Calculated properties

transition-state theory on rev-vdW-DF2//r2SCAN+rVV10 predicts that bis(ethylcyclopentadienyl)ruthenium adsorbed on a full inhibitor layer of acetic acid (bound by AcOH + OH* → C2H3O2* + H2O; 3.4 per nm²) on amorphous SiO2 with 4.1 OH per nm² (1.45 nm² cell, gas at 10 Pa) (remark: not checked against measurements; one patch of a glass that a learned potential made; the slab has a lower form; with estimated vibrations) has a log10 of the equilibrium fractional coverage by the intact molecule at 250 °C, ignoring reactions of -8.0.